Computed values

B3Os2 (space group P63/mmc) by PBE → net moment 0.00 μB/atom
technetium(III) chloride (TcCl3) (space group P-62m) by r2SCAN+rVV10 → net moment 0.00 μB/atom
Lu7Ag6F27 (space group P-6) by HSE06 → net moment 0.00 μB/atom
F7LiMn2Ni (space group P-1) by r2SCAN+U → net moment 0.73 μB/atom
F6Rb3Y (space group I4/mmm) by r2SCAN → net moment 0.00 μB/atom
F6HgPd2 (space group P21/m) by r2SCAN → net moment 0.00 μB/atom
Cs2CuS2 (space group I4/mmm) by r2SCAN (remark: the magnetic order is undecided) → net moment 0.20 μB/atom
F10Mn3Pd2 (space group P-421m) by r2SCAN+U → net moment 0.00 μB/atom